Ho4Mn4In7 (I4/mmm) | DFT (PBE) | enthalpy of formation: -0.16 eV per atom
Ag5Au2 (I4/mmm), (100) plane strained biaxially by +2% | EAM (force field) | atomic volume: 17.4 Å3/atom
MnAu3 (I4/mmm) | DFT (PBEsol) (remark: not the ground state) | B0: 158 GPa
Fe4IrAl5 (P4/mmm), (001) plane strained biaxially by -0.8% | DFT (PBEsol) | cell length a: 2.860 Å | lattice parameter c: 14.42 Å | mass density: 7.747 g/cm³ | average nearest-neighbour interatomic distance: 2.472 Å | minimum first-shell distance around Al: 2.456 Å | distance from Al to its farthest first-shell neighbor: 3.173 Å
Mg6Rh2Pt (P-3m1) | PET-OMAD-S (machine-learned potential) | enthalpy of formation: -0.41 eV per atom
InAlSe2 (I-42d), at 2 GPa | DFT (PBEsol) | atomic volume: 24.6 Å3/atom
ordered TiAuAl0.5In0.5 (P-4m2) | DFT-LDA | arithmetic mean of the Voigt and Reuss shear moduli: 55.64 GPa | modulus of elasticity (Hill average): 146.8 GPa | elastic stiffness constant C11: 218.6 GPa | elastic stiffness constant C12: 79.98 GPa | elastic stiffness constant C13: 108.3 GPa
Ag4SiCO6 (Pm) | HSE06 hybrid DFT | calculated band gap Eg: 1.33 eV
BaCaZnP2 (Cmc21) | PBEsol+D3 | reciprocal of the direction-averaged inverse hole effective mass: 0.590 mₑ
Ti4NbN4 (I4/m) | WC | density of electronic states g(E) within roughly 0.2 eV on either side of the Fermi level: 0.483 states/eV per atom
FeCu3 (Cmcm) | PET-OMat-S (machine-learned potential) (remark: doubtful) | enthalpy of formation: 0.18 eV per atom
Sc3Cu4 (I4/mmm), (001) plane strained biaxially by -1.6% | SevenNet-0 (machine-learned potential) | atomic volume: 16.4 Å3/atom
Lu6AsS4 (Cmcm) | HSEsol | calculated band gap Eg: 0.00 eV
Ca3WO6 (tricalcium tungstate) (P21/c) | GLLB-SC | calculated smallest valence-to-conduction band gap at the same k-point: 5.790 eV
LaCdGa2Al4 (P4/mmm) | DFT (PBEsol) (remark: without LO-TO splitting) | highest-frequency Γ mode without LO–TO splitting: 300 cm^-1
C6H3Cl3 (C2/c) | HSE06+D3 | calculated band gap Eg: 4.86 eV
AgBi2 (P-3m1) | mBEEF | density of electronic states g(E) within roughly 0.2 eV on either side of the Fermi level: 0.588 states/eV per atom | Fermi-surface average of vF: 8.138 10⁵ m/s
RuGe4 (P3121) | DFT (PBEsol) | density of electronic states g(E) within roughly 0.4 eV on either side of the Fermi level: 0.422 states/eV per atom | arithmetic mean of the Voigt and Reuss shear moduli: 40.53 GPa | modulus of elasticity (Hill average): 108.6 GPa | elastic stiffness constant C11: 146.9 GPa | elastic stiffness constant C12: 92.69 GPa | elastic stiffness constant C13: 84.63 GPa
Nb6IrCo (I4/mmm) | rMS-RPBEl (remark: doubtful: it includes the strain energy of another functional's geometry) | enthalpy of formation: -0.13 eV per atom
HfTe (P4/nmm), +2.4% biaxial strain in the (001) plane | r2SCAN+D3(BJ) | density of electronic states g(E) within roughly 0.2 eV on either side of the Fermi level: 0.538 states/eV per atom | Fermi-surface average of vF: 3.209 10⁵ m/s | energy difference ΔE with respect to the unstrained lattice: 18.73 meV per atom | average in-plane normal stress (+ tensile, − compressive): 4.902 GPa
Mg2Si (Fm-3m) | DFT (PBEsol) | min. optical phonon freq. at Γ (imag. as negative): 261.2 cm^-1
Pt2PdSe6 (P-31m), P-31m atomic arrangement with 33% mixed pairs | HSE06+D3(BJ) (remark: doubtful: it includes the strain energy of another functional's geometry) | enthalpy of formation: -0.40 eV per atom
PbHgSnS3 (P3m1) | PET-OMAD-S (machine-learned potential) | enthalpy of formation: -0.37 eV per atom
W2CrMn (Fm-3m) | SOGGA11 | B0: 257 GPa
ordered Hg0.5Cd0.5S0.5Te0.5 (R3m) | DFT (PBEsol) | enthalpy of formation: -0.26 eV per atom
CaIrP (Pmc21) | HSE06 hybrid DFT | atomic volume: 19.4 Å3/atom
CsMgIrCl6 (P312) | r2SCAN meta-GGA | B0: 21 GPa
FeNi7B4 (Cmm2), [001]–[010] shear strain: +4.5% | HSE06 hybrid DFT (remark: doubtful) | energy difference ΔE with respect to the unstrained lattice: 5.874 meV per atom | shear stress component: 4.739 GPa
EuCoZn3 (Pm-3m), external pressure of 15 GPa | r2SCAN meta-GGA | atomic volume: 16.6 Å3/atom
CeAu4ZnGa (P42/mmc) | DFT (PBEsol) | density of electronic states g(E) within roughly 0.4 eV on either side of the Fermi level: 1.578 states/eV per atom | degree of spin polarisation around EF: 38.78 % | max. atomic spin moment ms: 0.452 μB | relative energy vs. I-4m2 ordering: 4.492 meV per atom
SrPdFeAs2 (F222) | DFT (PBEsol) | atomic volume: 19.2 Å3/atom
RhNi3Pd2 (P4/mmm), lattice fixed to that of RhPt3Pd2 | DFT (PBEsol) | density of electronic states g(E) within roughly 0.2 eV on either side of the Fermi level: 1.678 states/eV per atom | degree of spin polarisation around EF: -63.73 % | max. atomic spin moment ms: 0.911 μB